{"formula": "KSbO3", "sg": "R-3", "case": "Sn substituting for Sb, 1 in 8", "xc": "DFT (PBE)", "a-axis length [Å]": 5.511, "unit cell dimension c [Å]": 18.51, "average nearest-neighbor distance at the 6-coordinate dopant site [Å]": 2.104, "relative change in volume per atom [%]": 0.708}
{"formula": "ordered In0.5Ga0.5As0.5Sb0.5", "sg": "P3m1", "xc": "DFT (PBEsol)", "a-axis length [Å]": 4.298, "unit cell dimension c [Å]": 7.085, "theoretical density [g cm⁻³]": 5.585, "mean nearest-neighbor separation [Å]": 2.552, "min. internuclear distance [Å]": 2.465}
{"formula": "Ti2NbCN2", "sg": "Amm2", "xc": "r2SCAN meta-GGA", "a-axis length [Å]": 4.333, "unit-cell parameter b [Å]": 4.330, "unit cell dimension c [Å]": 12.98}
{"formula": "Nb3VC2N2", "sg": "P3m1", "case": "Cl on the C site (Cl_C) (next to 3 Nb and 3 V), 12.5% Cl", "xc": "DFT (PBEsol)", "a-axis length [Å]": 2.948, "unit cell dimension c [Å]": 11.32, "average nearest-neighbor distance at the 6-coordinate dopant site [Å]": 2.321, "relative change in volume per atom [%]": 2.199}
{"formula": "ordered YTa0.5Nb0.5O4", "sg": "C2", "xc": "DFT (PBE)", "a-axis length [Å]": 7.069, "unit-cell parameter b [Å]": 11.08, "unit cell dimension c [Å]": 5.105}
{"formula": "ordered W0.5Mo0.5Al5", "sg": "P312", "xc": "DFT (PBE)", "a-axis length [Å]": 4.912, "unit cell dimension c [Å]": 8.885}
{"formula": "InGa3Se4", "sg": "P3m1", "case": "Cd substituting for In (site 2 of 2), 1 in 6", "xc": "PBE+D3(BJ)", "a-axis length [Å]": 3.845, "unit cell dimension c [Å]": 31.69, "average nearest-neighbor distance at the 4-coordinate dopant site [Å]": 2.607, "relative change in volume per atom [%]": -1.011}
{"formula": "AuAlS2", "sg": "P63/mmc", "case": "Cd on the Au site (Cd_Au), 25% Cd", "xc": "DFT (PBE)", "a-axis length [Å]": 3.560, "unit cell dimension c [Å]": 14.74, "average nearest-neighbor distance at the 2-coordinate dopant site [Å]": 2.679, "relative change in volume per atom [%]": 1.951}
{"formula": "Pb2SeTe", "sg": "R-3m", "case": "I substituting for Se, 1 in 7", "xc": "DFT (PBE)", "a-axis length [Å]": 4.562, "unit cell dimension c [Å]": 22.31, "average nearest-neighbor distance at the 6-coordinate dopant site [Å]": 3.420, "relative change in volume per atom [%]": 2.099}
{"formula": "PtNiSi2", "sg": "Pmc21", "xc": "r2SCAN meta-GGA", "a-axis length [Å]": 3.444, "unit-cell parameter b [Å]": 5.812, "unit cell dimension c [Å]": 5.382, "theoretical density [g cm⁻³]": 9.555, "mean nearest-neighbor separation [Å]": 2.317, "min. internuclear distance [Å]": 2.294}
{"formula": "TaMo3S8", "sg": "P-6m2", "case": "N on the S site (N_S) (site 1 of 4), 12.5% N", "xc": "r2SCAN+D3(BJ)", "a-axis length [Å]": 3.173, "unit cell dimension c [Å]": 24.00, "average nearest-neighbor distance at the 3-coordinate dopant site [Å]": 2.035, "relative change in volume per atom [%]": -4.538}
{"formula": "Ga3P2As", "sg": "Imm2", "xc": "DFT (PBE)", "a-axis length [Å]": 3.948, "unit-cell parameter b [Å]": 11.84, "unit cell dimension c [Å]": 5.582, "theoretical density [g cm⁻³]": 4.403, "mean nearest-neighbor separation [Å]": 2.398, "min. internuclear distance [Å]": 2.385}
{"formula": "TiTaNb4N6", "sg": "P3m1", "xc": "r2SCAN meta-GGA", "a-axis length [Å]": 2.943, "unit cell dimension c [Å]": 17.08}
{"formula": "ordered Hf0.5Zr0.5Si", "case": "(100)-oriented film, about 11 Å thick (on the ordered crystal's own axes)", "xc": "DFT (PBE)", "a-axis length [Å]": 3.799, "unit-cell parameter b [Å]": 6.957, "mean nearest-neighbor separation [Å]": 2.618, "vertical distance between the top and bottom atoms [Å]": 9.081}
{"formula": "4H-SnSe2", "xc": "PBE+D3(BJ)", "a-axis length [Å]": 3.832, "unit cell dimension c [Å]": 12.00, "theoretical density [g cm⁻³]": 6.018, "mean nearest-neighbor separation [Å]": 2.727, "mean interlayer spacing ⟨d⟩ [Å]": 6.002, "observed": "SnSe2 (trigonal, P-3m1): density = 6.01 g/cm³"}
{"formula": "Sn5Si", "sg": "P-3m1", "xc": "DFT (PBEsol)", "a-axis length [Å]": 4.503, "unit cell dimension c [Å]": 22.00}